Computed values

SevenNet-0 (machine-learned potential) run on MoCoCu2 [Amm2], +1% uniaxial deformation along [100] finished: strain energy E_s = 0.751 meV/atom, σ_uniaxial (tensile > 0) = 1.898 GPa